First-principles data

crystal & space group & functional & net magnetization [μ_B/atom] \\
\hline
copper monotelluride & Cmcm & r2SCAN+rVV10 & 0.00 \\
BeMgN₃Sb & P2₁ & r2SCAN+rVV10 & 0.00 \\
Ta2O3(C2O4)2 & Cmmm & r2SCAN+D4 & 0.00 \\
K2PdSeS & C2/m & r2SCAN+rVV10 & 0.00 \\